Simulation summary

* Si27C18O45H54 supercell representing low-k OSG (SiCOH) with 2 terminal methyls per 3 Si, one He atom, at one cell's lowest site, centred 2.76 Å from the nearest atom of the undisturbed glass, closest contact He to H 2.78 Å: r2SCAN on r2SCAN+rVV10 geometries (remark: not checked against measurements; the glass is a bond-switching model) incorporation energy E_inc (free-gas reference, negative means bound) 0.00 eV
* amorphous Ta50N32O18 with one added Ta atom, relaxed from the largest voids, mean over sites: r2SCAN (remark: not checked against measurements; a learned potential made the glass) formation energy with μ_Ta = E(bulk Ta) -0.11 eV
* trigonally bonded (sp²) a-BN, one N2 molecule, at one cell's lowest site, centred 2.8 Å from the nearest atom of the undisturbed glass, closest contact N to B 2.72 Å: PBE0-D3(BJ) on r2SCAN+rVV10 geometries (remark: not checked against measurements; the glass is a bond-switching model; for the intact gas, which may also react with the glass) incorporation energy E_inc (free-gas reference, negative means bound) -0.07 eV
* Ta (#229), Ru_Ta: r2SCAN (remark: not checked against measurements) heat of solution of Ru from bulk ruthenium -1.27 eV
* single Al impurity atom in fluorosilicate glass (FSG) (SiOF) with 7% F, charge +3, Fermi level at mid-gap, mean over cells' lowest sites: PBEsol on r2SCAN geometries (remark: not checked against measurements; the glass is a bond-switching model) formation energy with μ_Al = E(bulk Al) 4.27 eV, solution energy relative to a free aluminum atom 0.46 eV
* TiN (#225), F bound to the Ti vacancy, F next to 3 Ti and 4 N, including the vacancy's formation, F taken from HF with release of H2, removed Ti referred to the pure element: PBEsol on rescaled r2SCAN geometries (remark: not checked against measurements) solution energy E_sol excluding zero-point energy 7.17 eV, heat of solution with the ZPE correction calculated in r2SCAN 7.14 eV
* Si22C22O33H66 supercell representing low-k OSG (SiCOH) with one terminal methyl per Si, one N2 molecule, at one cell's lowest site, centred 1.13 Å from the nearest atom of the undisturbed glass, closest contact N to H 2.70 Å: r2SCAN+rVV10 (remark: not checked against measurements; the glass is a bond-switching model) incorporation energy E_inc (free-gas reference, negative means bound) -0.21 eV, ZPE correction to the solution energy 0.03 eV
* hydrogenated amorphous silicon carbon nitride (SiCN:H) with 21 at.% H (model composition Si46N32C26H28), one N2 molecule, at one cell's lowest site, centred 2.36 Å from the nearest atom of the undisturbed glass, closest contact N to H 2.20 Å: rev-vdW-DF2 on r2SCAN+rVV10 geometries (remark: not checked against measurements; the glass is a bond-switching model; for the intact gas, which may also react with the glass) incorporation energy E_inc (free-gas reference, negative means bound) -0.24 eV
* WSi2 (#139), In_Si, rich limits set by the pure elements or spontaneous vacancies, ignoring other compounds: RPBE on r2SCAN geometries (remark: not checked against measurements; may not be converged with the cell's size) heat of solution of bulk indium at the W-rich limit 1.99 eV, heat of solution of bulk indium at the Si-rich limit 2.45 eV
* amorphous CaMgSi2O6 with one added Co atom, charge +3, Fermi level at mid-gap, mean over cells' lowest sites: r2SCAN (remark: not checked against measurements; a learned potential made the glass) formation energy with μ_Co = E(bulk Co) 3.01 eV, solution energy relative to a free cobalt atom -1.62 eV
* a-Ta3N5, one H2O molecule, at one cell's lowest site, centred 2.05 Å from the nearest atom of the undisturbed glass, closest contact H to N 1.62 Å: PBE0-D3(BJ) on r2SCAN+rVV10 geometries (remark: not checked against measurements; a learned potential made the glass; bonds of the glass change; for the intact gas, which may also react with the glass) incorporation energy E_inc (free-gas reference, negative means bound) -0.66 eV
* copper interstitial in amorphous SiBCN with 8% hydrogen, charge +2, Fermi level at mid-gap, mean over cells' lowest sites: r2SCAN (remark: not checked against measurements; the glass is a bond-switching model; the guest binds to a flaw of the glass in some cells; an electronic state is unsure; the glass settled further in some cells) formation energy with μ_Cu = E(bulk Cu) 1.68 eV, solution energy relative to a free copper atom -2.22 eV
* an extra K atom in amorphous silicon oxycarbide with 9% C and no H, charge +1, Fermi level at mid-gap, mean over cells' lowest sites: HSE06 on r2SCAN geometries (remark: not checked against measurements; the glass is a bond-switching model) solution energy relative to a free potassium atom -3.17 eV
* extra K in BPSG doped at 3 B and 2 P per 14 Si, charge +1, Fermi level at mid-gap, mean over cells' lowest sites: DD-PBE0 on r2SCAN geometries (remark: not checked against measurements; the glass is a bond-switching model) solution energy relative to a free potassium atom -4.06 eV
* interstitial Bi impurity in carbon-doped silicon oxide (SiCOH) with 2 CH3 per 3 Si, charge 0, mean over cells' lowest sites: r2SCAN (remark: not checked against measurements; the glass is a bond-switching model) formation energy with μ_Bi = E(bulk Bi) 2.29 eV, solution energy relative to a free bismuth atom 0.01 eV
* cobalt interstitial in amorphous SiOCN with 11% hydrogen, charge -1, Fermi level at mid-gap, mean over cells' lowest sites: r2SCAN+rVV10 on r2SCAN geometries (remark: not checked against measurements; the glass is a bond-switching model) formation energy with μ_Co = E(bulk Co) 2.79 eV, solution energy relative to a free cobalt atom -2.10 eV